DFT results

crystal	symmetry	functional	magnetization M [μ_B/atom]
Sr3Sc2O5Br2	I4/mmm, No. 139	r2SCAN0	0.0
CoZrF6	R-3m	r2SCAN+U	0.0